First-principles data

Formula; Case; Method; Remark; Diffuseness 1 - p of electron scattering (share of drift momentum lost, 0 if specular); Added resistivity times thickness per surface of a thick film (averaged over current directions) [μΩ cm nm]; Added resistivity times thickness per surface of a thick film (current along [1-10]) [μΩ cm nm]; Added resistivity times thickness per surface of a thick film (current along [001]) [μΩ cm nm]; Diffuse-scattering cross-section per defect [Å²]; Rise in resistivity times thickness over the clean surface's, scaled to one defect per nm² [μΩ cm nm]
fluorite PtAl2(110) with one adsorbed N atom per cell; 148 Å² surface cell; PBEsol + Boltzmann transport; the same calculation in r2SCAN missed its lab check on pure metals; 0.666; 9.65; 9.21; 10.09; 45.6; 6.61